Calculated properties

1. Ni impurity at the (21-31) twin boundary of hcp Ru, Ru substitutional site, 1.3 Å off the boundary plane, 1 solute/0.93 nm²: r²SCAN (remark: this method missed its lab check) E_seg relative to a substitutional site in bulk Ru (negative if bound) -0.55 eV
2. fluorine at the coincidence-lattice interface between the (0001) face of Ru and the (001) face of TiN, solute at the most compressed of the Ru sites, 1.01 nm² of interface per solute, matching 16:11 surface unit cells, rotated 4.3°, TiN at 3.1% and -0.2% strain: r²SCAN (remark: not checked against measurements; an idealized interface, with no sites tried inside the TiN) E_seg relative to a substitutional site in bulk Ru (negative if bound) -1.20 eV
3. Ti at the coincidence interface of Ru(0001) with two sheets of graphene, one solute atom per 0.82 nm², matched at 13:16 surface cells, rotated by 13.9°, graphene strained by -1% and -1%: rev-vdW-DF2 (remark: not checked against measurements; an idealized interface, with no sites tried inside the graphene) solute binding energy at the most stable site relative to a substitutional site in bulk Ru, negative if bound -0.96 eV
4. P at the coincidence-site interface formed by Ru(0001) and wurtzite-type AlN(000-1) with N termination, Ru-site substitutional solute 1.0 Å off the interface plane, 1 solute per 0.76 nm², 4:3 surface-cell ratio, 30° in-plane rotation, AlN under 0.5% and 0.5% strain: r²SCAN (remark: not checked against measurements; an idealized interface, with no sites tried inside the AlN) E_seg relative to a substitutional site in bulk Ru (negative if bound) -1.15 eV
5. Sn at the coincidence-site interface formed by Ru(0001) and WC-structure TaN(0001) with N termination, solute at the most compressed of the Ru sites, 1.01 nm² of interface per solute, matching 16:13 surface unit cells, rotated 13.9°, TaN at 2.2% and 2.2% strain: r²SCAN (remark: not checked against measurements; an idealized interface, with no sites tried inside the TaN) E_seg relative to a substitutional site in bulk Ru (negative if bound) -0.14 eV